Within BLYP, TaWN2 (space group Cm, No. 8) is found to have a density of states N(E) averaged over approximately E_F ± 0.4 eV of 0.426 states/eV per atom.
Hf2Zr4C3N3 (space group C2/m, No. 12) (+2.4% (100) biaxial strain) was studied in GGA-PBE, where its density of states N(E) averaged over approximately E_F ± 0.4 eV equals 0.260 states/eV per atom, its total energy per atom referenced to zero strain equals 22.40 meV per atom and its average of the two in-plane principal stresses (tension taken as positive) equals 11.65 GPa.
Within optB88-vdW, TiMoN2 (space group P-6) is found to have a density of states N(E) averaged over approximately E_F ± 0.4 eV of 0.187 states/eV per atom.
Li6CoMnN4 (space group I222, No. 23) (+1.5% biaxial strain in (001), no Poisson relaxation) was studied in AM05 (remark: doubtful), where its density of states N(E) averaged over approximately E_F ± 0.4 eV equals 0.407 states/eV per atom.
Within DFT-LDA, VMo2NbO8 (space group Pmmm, No. 47) (remark: doubtful) is found to have a density of states N(E) averaged over approximately E_F ± 0.4 eV of 0.598 states/eV per atom.
Within GGA-PBE, Nb5N6 (space group P63/mcm, No. 193) (-2% (11-20) biaxial strain) (remark: doubtful) is found to have a density of states N(E) averaged over approximately E_F ± 0.4 eV of 0.276 states/eV per atom.
Within DFT-LDA, GeBiSbTe4 (space group C2/m, No. 12) (-0.5% (010) biaxial strain) (remark: doubtful: the average over energy may be far from the value at the Fermi level itself, and can even change the other way) is found to have a density of states N(E) averaged over approximately E_F ± 0.4 eV of 0.440 states/eV per atom.
linnaeite (Co3S4) was studied in GGA-PBE, where its density of states N(E) averaged over approximately E_F ± 0.4 eV equals 0.605 states/eV per atom.
Within GGA-PBE, Nb3Si4C5Ge2 (space group Cm, No. 8) is found to have a density of states N(E) averaged over approximately E_F ± 0.4 eV of 0.295 states/eV per atom.
Hf4AgZnAl6 (space group C2/m, No. 12) (+1.5% [010]/[100] shear strain) was studied in GGA-PBEsol, where its density of states N(E) averaged over approximately E_F ± 0.4 eV equals 0.560 states/eV per atom, its total energy per atom referenced to zero strain equals 1.036 meV per atom and its shear component of the stress tensor equals 1.332 GPa.
stage-2 LiC12 was studied in GFN1-xTB (tight binding), where its density of states N(E) averaged over approximately E_F ± 0.4 eV equals 0.111 states/eV per atom.
Within RPBE, Fe7Co4Pt3 (space group P4/mmm, No. 123) is found to have a density of states N(E) averaged over approximately E_F ± 0.4 eV of 0.770 states/eV per atom, a spin polarization near the Fermi level of -56.56 % and a largest single-site spin moment (m_max) of 3.049 μB.
Au5CuSn6 (space group P-3m1, No. 164) was studied in DFT-LDA, where its density of states N(E) averaged over approximately E_F ± 0.4 eV equals 0.325 states/eV per atom.
Within GGA-PBE, Fe6PtNi5 (space group P4/mmm, No. 123) (-0.8% [110] uniaxial strain) is found to have a density of states N(E) averaged over approximately E_F ± 0.4 eV of 0.784 states/eV per atom, a spin polarization near the Fermi level of -50.19 %, a largest single-site spin moment (m_max) of 2.704 μB, a total energy per atom referenced to zero strain of 0.359 meV per atom and a σ_uniaxial (tensile > 0) of -1.079 GPa.
PtCu3Al8 (space group C222) (+1.5% biaxial strain in the (001) plane) was studied in GGA-PBEsol, where its density of states N(E) averaged over approximately E_F ± 0.4 eV equals 0.392 states/eV per atom, its total energy per atom referenced to zero strain equals 3.511 meV per atom and its average of the two in-plane principal stresses (tension taken as positive) equals 2.382 GPa.
Ba3Mg2Hf3As10 (space group Amm2, No. 38) was studied in r2SCAN+rVV10, where its density of states N(E) averaged over approximately E_F ± 0.4 eV equals 0.300 states/eV per atom.
SiSe2 (space group Pa-3, No. 205) was studied in DFT-LDA, where its density of states N(E) averaged over approximately E_F ± 0.4 eV equals 0.398 states/eV per atom and its energy relative to the Ibam phase equals 291.6 meV per atom.
AuCo2Sn (space group P-6m2, No. 187) (collinear AFM, moments changing sign from one (10-10) plane to the next) was studied in GGA-PBE, where its density of states N(E) averaged over approximately E_F ± 0.4 eV equals 1.076 states/eV per atom and its largest single-site spin moment (m_max) equals 1.292 μB.
Within WC, Nb3HfO8 (space group C222, No. 21) (cell parameters taken from Nb3VO8) is found to have a density of states N(E) averaged over approximately E_F ± 0.4 eV of 0.298 states/eV per atom.
Zr5Ge3 (space group P63/mcm) (+3% uniaxial strain along [0001], other dimensions held) was studied in WC, where its density of states N(E) averaged over approximately E_F ± 0.4 eV equals 0.570 states/eV per atom.
TiNb5N6 (space group R32) was studied in PW91, where its density of states N(E) averaged over approximately E_F ± 0.4 eV equals 0.304 states/eV per atom.
Within GGA-PBEsol, VCoSi (space group Pnma, No. 62) (+2.25% [001]/[010] shear strain) is found to have a density of states N(E) averaged over approximately E_F ± 0.4 eV of 0.745 states/eV per atom, a total energy per atom referenced to zero strain of 2.417 meV per atom and a shear component of the stress tensor of 2.945 GPa.
Within GGA-PBEsol, HfTi3Se5O3 (space group Pmm2, No. 25) (cell parameters taken from HfTa3Se5O3) is found to have a density of states N(E) averaged over approximately E_F ± 0.4 eV of 0.294 states/eV per atom.
Within DFT-LDA, WNbS4 (space group P21/m, No. 11) (at 6 GPa) is found to have a density of states N(E) averaged over approximately E_F ± 0.4 eV of 0.363 states/eV per atom.
Within GGA-PBE, IrNi5Cu2Al8 (space group Cmmm) (+2.4% uniaxial strain along [100]) is found to have a density of states N(E) averaged over approximately E_F ± 0.4 eV of 0.366 states/eV per atom.
Within GGA-PBE, Ga3Al3N5P (space group P3m1, No. 156) (-1% [1-100] uniaxial strain) is found to have a density of states N(E) averaged over approximately E_F ± 0.4 eV of 0.060 states/eV per atom, a total energy per atom referenced to zero strain of 0.979 meV per atom and a σ_uniaxial (tensile > 0) of -2.459 GPa.
Within GGA-PBE, Si8CGe7 (space group Amm2, No. 38) (-2% [100] uniaxial strain) is found to have a density of states N(E) averaged over approximately E_F ± 0.4 eV of 0.060 states/eV per atom.
CoWP (space group Pnma, No. 62) was studied in WC, where its density of states N(E) averaged over approximately E_F ± 0.4 eV equals 0.606 states/eV per atom.
ZrScPb2 (space group Pmmm, No. 47) was studied in GGA-PBE, where its density of states N(E) averaged over approximately E_F ± 0.4 eV equals 0.747 states/eV per atom.
PbGe2 (space group P-6m2, No. 187) was studied in RPBE, where its density of states N(E) averaged over approximately E_F ± 0.4 eV equals 0.197 states/eV per atom.
Within rev-vdW-DF2, Mo3ReS8 (space group Pmm2, No. 25) is found to have a density of states N(E) averaged over approximately E_F ± 0.4 eV of 0.238 states/eV per atom.
ZrTi3V2N6 (space group Pmm2, No. 25) (-0.8% (001) biaxial strain) was studied in GGA-PBE, where its density of states N(E) averaged over approximately E_F ± 0.4 eV equals 0.563 states/eV per atom.